First-principles data

clean copper (111) surface, full inhibitor layer of acetylacetone (enol) (bound by Hacac → C5H7O2* + ½ H2), surface cell area 1.48 nm², 2.7 molecules nm⁻² | r2SCAN+rVV10 | mean d_O-Cu at the adsorbate-surface interface: 2.13 Å | mean Bader charge of the largest adsorbed fragment of a molecule: -0.77 e | μ_cell(inhibited) − μ_cell(uninhibited), positive for the positive end outward: 1.55 e Å
Cu2O(100) with 5.6 bridging OH per nm² (a model of copper's native oxide), full inhibitor layer of butylphosphonic acid (bound by BuPO3H2 + OH* → PC4H10O3* + H2O), 1.43 nm² cell, 5.6 molecules per nm² | r2SCAN+rVV10 | mean d_O-Cu at the adsorbate-surface interface: 1.93 Å | mean Bader charge of the largest adsorbed fragment of a molecule: -0.70 e | μ_cell(inhibited) − μ_cell(uninhibited), positive for the positive end outward: 0.35 e Å